With HSE, we obtain for the (001) surface of YSc2N3 in P4/nmm (13.8 Å film) a mean distance to the nearest neighbour of 2.226 Å, a distance between the film's outermost nuclei of 11.24 Å and a shortest distance between two atoms of 2.206 Å.
Calculations on CuMgP in P-62m, no. 189 with BEEF-vdW yield a density of states within about 0.2 eV of the Fermi level of 0.029 states/eV per atom.
With GGA-PBEsol, we obtain for a 2D form of ordered InTe0.5S0.5 (remark: doubtful) an ionization potential of 5.62 eV.
Calculations on a (110)-oriented Ag3La5 surface in P4/mmm, no. 123 (t_film = 13.3 Å) with vdW-DF2 yield a density of states within about 0.2 eV of the Fermi level of 1.255 states/eV per atom.
With r²SCAN, we obtain for BaCuCrTeS2 in P21/m a magnetic moment of 0.50 μB/atom.
Calculations on a (100)-oriented Al3V5 surface in I4/mmm, no. 139 (t_film = 9.1 Å) with GGA-PBEsol yield a density of states within about 0.2 eV of the Fermi level of 0.895 states/eV per atom.
With r²SCAN, we obtain for the (11-20) surface of CoPdNi2 in P-6m2 (5.1 Å film) a work function of 4.45 eV.
With DFT-LDA, we obtain for a neutral As vacancy (8-fold site) in Ca2La4As3N2 in I4/mmm (33-atom cell, from the pure elements) (remark: doubtful: it includes the strain energy of another functional's geometry) a formation energy of 3.97 eV.
With SG4, we obtain for a (001)-oriented ZnNi2Y surface in Pmma, no. 51 (t_film = 19.6 Å) a density of states within about 0.2 eV of the Fermi level of 0.663 states/eV per atom.
Calculations on neutral Pd(Ge) in MnPdLaGe2 in I-4m2, no. 119 (25-site supercell, all Δμ = 0 relative to the elemental phases) with r²SCAN yield a formation energy of 0.78 eV.
Calculations on the (10-10) surface of MgScCu2 in P63/mmc (11.4 Å film) with r²SCAN yield a work function of 3.71 eV.
With MS-PBEl, we obtain for Si(Ni) in barium nickelate in P63mc, no. 186 (on 1 of 6 sublattice sites) a calculated widest gap near the Fermi level of 1.964 eV and a calculated gap between filled and empty levels of 1.964 eV.
Calculations on a (110) film of Sn3AsTe2 (about 12 Å thick (on the ordered crystal's own axes), with Ti for the outermost Sn) with HSE12s (remark: doubtful: this k-mesh is coarse for a metal) yield a work function of 4.49 eV.
With r²SCAN, we obtain for Rh(Ir) in IrCa4O6 in R-3c, no. 167 (on 1 of 4 sublattice sites) a net spin moment of the cell of 4 μB and a largest spin moment on one atom of 0.688 μB.
Calculations on neutral V(Sn) in Sn3Sc4 in I-43d, no. 220 (28-atom simulation cell) with TM yield a density of states within about 0.4 eV of the Fermi level of 0.872 states/eV per atom.
With rev-vdW-DF2, we obtain for neutral Ni(In) in In4AgNi in P4/mmm, no. 123 (24-atom simulation cell) a density of states within about 0.4 eV of the Fermi level of 0.492 states/eV per atom.
With r²SCAN, we obtain for a (101)-oriented Zn4Ni2Y surface in I4/mmm, no. 139 (t_film = 11.7 Å) a mean distance to the nearest neighbour of 2.503 Å, a distance between the film's outermost nuclei of 10.52 Å and a shortest distance between two atoms of 2.433 Å.
Calculations on CsBiSTe in R3m with r2SCAN+D4 yield a volume of 35.3 Å³/atom.
Calculations on neutral V(Al) (next to 4 Al, 9 Co and 1 Cu) in Al2CuCo3 in P4mm, no. 99 (24-site supercell, all Δμ = 0 relative to the elemental phases) with AM05 (remark: doubtful: it includes the strain energy of another functional's geometry) yield a formation energy of 3.40 eV.
Calculations on Re(W) in body-centered cubic tungsten (on 1 of 32 sublattice sites) with r²SCAN yield a substitution energy of 0.15 eV.
Calculations on a 2D form of YClBr2 in C2/m, no. 12 (5 ML) with DFT-LDA yield an electron affinity of 4.02 eV.
With optPBE-vdW, we obtain for a (0001)-oriented Sn3Ni surface in P63/m, no. 176 (t_film = 7.9 Å) a work function of 4.22 eV.
With r2SCAN+rVV10+SOC, we obtain for a (110)-oriented Zn2AuZr surface in F-43m, no. 216 (t_film = 11.4 Å) a work function of 4.40 eV.
With HSE, we obtain for a (110) slab of Fr2Se (approximately 15 Å thick, with K on the outermost Fr sites) an electron affinity of 2.11 eV.
Calculations on a (110)-oriented BeSr3N2O surface in P4/mmm, no. 123 (t_film = 13.2 Å) with HSE yield a mean distance to the nearest neighbour of 2.070 Å, a distance between the film's outermost nuclei of 10.84 Å and a shortest distance between two atoms of 1.535 Å.
With r²SCAN, we obtain for a (110)-oriented IrScLiSb surface in F-43m, no. 216 (t_film = 9.0 Å) a work function of 2.52 eV.
Calculations on a (110)-oriented NiPt5Co4 surface in P4/mmm, no. 123 (t_film = 3.8 Å) with PBEsol+DMFT yield a calculated band gap of 0.00 eV.
Calculations on Pt(Ag) in AgCa2O6I in R3, no. 146 (on 1 of 4 sublattice sites) with WC yield a calculated gap between filled and empty levels of 0.142 eV.
Calculations on the (100) surface of Cd5S3Se2 in Imm2 (8.4 Å film) with r²SCAN yield an electron affinity of 4.18 eV.
With r²SCAN, we obtain for a (10-11)-oriented Ni7Mo6 surface in R-3m, no. 166 (t_film = 12.1 Å) a work function of 4.45 eV.
Calculations on the (010) surface of Ge5Si in P21/m (8.0 Å film, hydrogen-capped) with r²SCAN yield an ionization potential of 4.59 eV.
Calculations on a (100)-oriented RhTi2Si2 surface in P4/mbm, no. 127 (t_film = 6.1 Å) with GGA-PBEsol yield a work function of 4.23 eV.